Compound & System & Method & Remark & TS energy vs. gas-phase reactant [eV] \\
\hline
Ru(acac)2(CO)2* -> Ru(CH3C(O)CHC(CH2)O)(acac)(CO)2* + H* on Ru(0001), O precoverage 5.0 per nm² & 1.59 nm² cell, acac: acetylacetonate & optB88-vdW//rev-vdW-DF2 & the same calculation in rev-vdW-DF2 missed its lab check on clean surfaces' barriers; any barrier to entering the layer is left out & -2.35 \\